DFT results

| formula | symmetry | system | method | result |
|---|---|---|---|---|
| La$_2$AsTe(110) slab | P4/mmm | t$_{film}$ = 15.6 Å | PBEsol | vacuum work function 3.02 eV |
| Zn2VO4 | C2/m | (100) surface, 15.2 Å film | r²SCAN | conduction band minimum below the vacuum level 4.30 eV |